First-principles data

Q: What does r²SCAN+rVV10 and r²SCAN give for SnGeSe₄ (P4̄2c, #112)?
A: The position of the strongest infrared absorption band is 225 cm-1, the intensity of the strongest IR band is 368 km/mol, the total integrated IR intensity is 1011 km/mol and the highest infrared-active longitudinal optical mode frequency is 311 cm-1.